* Ag6ZnAl in P-6m2, no. 187: DFT-r2SCAN imaginary part of the dielectric constant due to interband transitions at 3 eV 5.7, imaginary part of the dielectric constant due to interband transitions at 5 eV 4.2
* LiScTl2 in P4/mmm, no. 123: DFT-r2SCAN imaginary part of the dielectric constant due to interband transitions at 0.5 eV 13, imaginary part of the dielectric constant due to interband transitions at 0.75 eV 18, imaginary part of the dielectric constant due to interband transitions at 1 eV 22, imaginary part of the dielectric constant due to interband transitions at 1.25 eV 25, imaginary part of the dielectric constant due to interband transitions at 1.5 eV 32, imaginary part of the dielectric constant due to interband transitions at 2 eV 25